Simulation summary

Li3USn2S6 (C2/m, No. 12) by r²SCAN → mh* (6° from a) 0.35 m0, hole effective mass along b 0.78 m0, hole effective mass at 6° from the c* axis 3.1 m0
Zn2SnSe4 (P-42m, No. 111) by r2SCAN+rVV10 → atomic volume 25.0 A^3/atom